DFT results

[DFT-r2SCAN] Si (Fd-3m), ordered alloy with Ge on 1 of 2 Si sites, neutral SiGe cell of symmetry F-43m, in tension along [111], other stresses relaxed: E_strain at tensile strain ε = 1% = 1.2 meV per atom, E_strain at tensile strain ε = 2.5% = 7.2 meV per atom, E_strain at tensile strain ε = 5% = 27.9 meV per atom, E_strain at tensile strain ε = 7.5% = 60.2 meV per atom, E_strain at tensile strain ε = 10% = 102.6 meV per atom, E_strain at tensile strain ε = 12.5% = 152.5 meV per atom
[DFT-r2SCAN] AlN (#186), ordered alloy with silicon at a site fraction x = 1/8 on the aluminum sublattice, wurtzite structure, neutral Al7SiN8 cell of symmetry P3m1, in tension along [0001], other stresses relaxed (remark: run without spin, though a magnetic state lies lower at the highest stress): E_strain at tensile strain ε = 1% = 1.0 meV per atom, E_strain at tensile strain ε = 2.5% = 6.2 meV per atom, E_strain at tensile strain ε = 5% = 25.5 meV per atom, E_strain at tensile strain ε = 7.5% = 57.4 meV per atom, E_strain at tensile strain ε = 10% = 100.3 meV per atom, E_strain at tensile strain ε = 12.5% = 149.0 meV per atom
[DFT-r2SCAN] CoSi2 (Fm-3m), fluorite-type structure, in compression along [110], other stresses relaxed: stored elastic energy at 0.8% strain in compression = 0.5 meV per atom, stored elastic energy at 2% strain in compression = 3.2 meV per atom, stored elastic energy at 4% strain in compression = 11.9 meV per atom